First-principles data

ScAgTe₂ [No. 160] / DFT-PBE / formation energy from the elements -0.80 eV per atom
BaSrNb₂O₆ [No. 123] / DFT-PBEsol (remark: doubtful: it includes the strain energy of another functional's geometry) / formation energy from the elements -2.94 eV per atom
ruthenium disulfide (RuS₂) [No. 194] / PBE+D3(BJ) / formation energy from the elements -0.25 eV per atom; vs observed: RuS2 (Pa-3): formation enthalpy = -49.2 kcal/mol (298 K)
KPb₂PCl₂ [No. 187] / DFT-PBEsol / formation energy from the elements -0.90 eV per atom
gallium antimonide (GaSb) [No. 63] / DFT-PBEsol / formation energy from the elements -0.02 eV per atom; vs observed: GaSb (F-43m): formation enthalpy = -41.86 kJ/mol (298 K)
CaHfPd₄P₄ [No. 12] / revTPSS (remark: doubtful: it includes the strain energy of another functional's geometry) / formation energy from the elements -0.70 eV per atom
NaLiO₂ [No. 156] / DFT-r2SCAN / formation energy from the elements -1.28 eV per atom
ZrTa₃Si₄ [No. 25] / DFT-PBEsol / formation energy from the elements -0.37 eV per atom
Mg₄SSeTe₂ [No. 6] / PET-OMat-S+D3(BJ) (machine-learned potential) / formation energy from the elements -1.05 eV per atom
RuMn₃Se₈ [No. 148] / PET-OMat-S (machine-learned potential) / formation energy from the elements -0.37 eV per atom
Zr₃SnS₈ [No. 44] / rev-vdW-DF2 / formation energy from the elements -1.23 eV per atom
GeSbCl [P3m1] / DFT-PBEsol / formation energy from the elements -0.06 eV per atom